First-principles data

| compound | symmetry | case | functional | remark | highest optical phonon frequency at Γ [1/cm] |
|---|---|---|---|---|---|
| Cd3 Mg1 Se3 Te1 | Amm2 | - | PET-OMat-S (machine-learned potential) | without LO-TO splitting | 243 |
| Cs3 K2 P2 Rb1 | P3m1 | - | PET-MAD-S 1.6 (machine-learned potential) | without LO-TO splitting | 155 |
| C3H3IN2O3 | P21/m | at 4.5 GPa | HSE06+D3(BJ) | without LO-TO splitting | 3257 |
| Ge1 La1 Lu1 N2 O2 | P3m1 | - | GGA-PBEsol | without LO-TO splitting | 977 |
| C2 N2 S3 | Pnma | fixed C2N2Se3 cell | r2SCAN+D3(BJ) | without LO-TO splitting | 2199 |
| C12H12S4 | P21/c | - | rVV10 | without LO-TO splitting | 3025 |
| Cu1 Pd2 Sn1 | P4/mmm | at 6 GPa | HSE | without LO-TO splitting | 217 |
| Al1 Ni1 Ru2 | Fm-3m | - | PET-OMat-S (machine-learned potential) | without LO-TO splitting | 328 |
| Co1 Fe1 Ni1 Pd1 | P2/m | - | EAM (force field) | without LO-TO splitting | 286 |
| Hg2NI | P63/mmc | - | PET-MAD-S 1.6 (machine-learned potential) | without LO-TO splitting | 648 |
| Mn4 Ni5 | I4/mmm | - | GGA-PBEsol | not the ground state; without LO-TO splitting | 301 |
| Cu1 Si1 Ta1 | P63/mmc | - | HSE12s | without LO-TO splitting | 448 |
| Al2 Co1 Cu1 | P4/mmm | fixed RuCuAl2 cell | PET-OMat-S (machine-learned potential) | without LO-TO splitting | 358 |
| C7H7NO3S | P-1 | at 6 GPa | PET-MAD-S 1.6+D3(BJ) (machine-learned potential) | without LO-TO splitting | 3276 |
| Cd2 S7 Zn5 | R3m | - | MACE-MPA-0 (machine-learned potential) | without LO-TO splitting | 320 |
| Cu1 Pd2 Ta1 | P4/mmm | - | EAM (force field) | without LO-TO splitting | 209 |
| TiS2 | - | sheet, +2% biaxial strain in its plane | GGA-PBEsol | without LO-TO splitting | 369 |
| Au2 Ga1 | Fm-3m | - | BLYP | without LO-TO splitting | 146 |
| Co1 La2 Ru3 Zn4 | P-4m2 | - | GGA-PBEsol | without LO-TO splitting | 279 |
| Ba3 O5 Sn1 | P-43m | - | GGA-PBEsol | without LO-TO splitting | 650 |
| Mg2 Pb3 S5 | I4/mmm | - | MACE-MPA-0 (machine-learned potential) | without LO-TO splitting | 344 |
| Pb2CdZnSe4 | P3m1 | - | PET-MAD-S 1.6 (machine-learned potential) | without LO-TO splitting | 195 |
| VW4Si3 | I4/mcm | - | PET-OMAD-S (machine-learned potential) | without LO-TO splitting | 525 |
| C4 Cl3 Co1 Ge1 O4 | R3 | at 1.5 GPa | HSE06+D3(BJ) | without LO-TO splitting | 2241 |